According to HSE06 momentum matrix elements and transition energies, the Ba dopant in Al6Ga30N36 has a radiative electron capture coefficient of 0.154 10⁻¹³ cm³/s. According to HSE06 momentum matrix elements and transition energies, the C–Si center in Al18Ga18N36 has a radiative electron capture coefficient of 3.87 10⁻¹³ cm³/s. At the HSE06 momentum matrix elements and transition energies level, As in Al9Ga27N36 shows a radiative electron capture coefficient of 5.32 10⁻¹³ cm³/s. According to HSE06 momentum matrix elements and transition energies, Hg–O in Ga30In6N36 has a radiative electron capture coefficient of 3.12 10⁻¹³ cm³/s. According to HSE06 momentum matrix elements and transition energies, the Hg dopant in Al14Ga20In2N36 has a radiative electron capture coefficient of 0.569 10⁻¹³ cm³/s. According to HSE06 momentum matrix elements and transition energies, Ca–O in AlN has a radiative electron capture coefficient of 3.43 10⁻¹³ cm³/s. At the VASP (HSE06 on PBE+U geometries) level, the Cd dopant in GaN shows a radiative electron capture coefficient of 0.534 10⁻¹³ cm³/s. At the HSE06 momentum matrix elements and transition energies level, the Mg–As center in Ga32In4N36 shows a radiative electron capture coefficient of 0.321 10⁻¹³ cm³/s. According to HSE06 momentum matrix elements and transition energies, the Sr–O center in Al18Ga18N36 has a radiative electron capture coefficient of 2.44 10⁻¹³ cm³/s. At the HSE06 momentum matrix elements and transition energies level, the Ba dopant in Al16Ga20N36 shows a radiative electron capture coefficient of 0.187 10⁻¹³ cm³/s.